Co3N in P6322 / PBEsol / calculated band gap: 0.00 eV